We ran LAK on r2SCAN geometries on an O atom (bonded to 1 Ga and 2 Zn; 3.78 Å from the defect) at interstitial H (charge -1; as H on metal; nearest metals Zn at 1.7 Å, Zn at 1.9 Å, Zn at 2.1 Å, Ga at 2.7 Å and Zn at 2.7 Å) in amorphous InGaZnO4 of low density (5.53 g/cm³) (remark: such values missed their lab check; a learned potential made the glass; usually not the lowest form at this charge; the sign means little, as η is near 1) and found that its ¹⁷O QCC (C_Q) is -3.92 MHz.